Al2Mg2O5 (Ima2), (501) facet by r2SCAN+rVV10 (remark: perhaps lowered by a distortion) => surface energy σ 1.7 J m-2
Y2RaO2 (I4/mmm), (001) facet by r2SCAN+rVV10 => surface energy σ 0.6 J m-2
Au2Pd5Sb (I4/mmm), (116) facet by r2SCAN => surface energy σ 1.3 J m-2
RhTa3 (Pm-3n), (100) facet by r2SCAN => surface energy σ 3.0 J m-2
OsTcV2 (Fm-3m), (111) facet by r2SCAN => surface energy σ 3.2 J m-2
VTiO3 (R3c), (01-12) facet by r2SCAN+U+rVV10 (remark: may be polar) => surface energy σ 1.7 J m-2
Cd2Ge2As3P (C2), (110) facet by r2SCAN+rVV10 => surface energy σ 0.8 J m-2
AlCsTe3 (P21/c), (100) facet by r2SCAN+rVV10 => surface energy σ 0.2 J m-2